DFT results

a-InGaZnO4 at a low density of 5.24 g/cm³, Zn atom (bonded to 4 O; 3.10 Å from the defect) at interstitial H (charge -1; as a hydroxyl; nearest metals Zn at 2.5 Å, In at 2.7 Å, In at 2.7 Å, Zn at 3.1 Å and In at 3.3 Å) / r2SCAN meta-GGA (remark: not checked against measurements; a learned potential made the glass; it may ionize in a larger cell; metals trap two of the electrons, and in HSE06 such forms are almost never as stable as charge +1; includes a lasting rearrangement of the glass; without the cell's charged background, about 0.2 eV higher per unit of positive charge; with the core hole its sign may differ) / initial-state zinc 1s core-electron binding energy minus its mean value in the film without defects -0.25 eV / defect-induced initial-state shift in the Zn 1s binding energy of the same atom -0.13 eV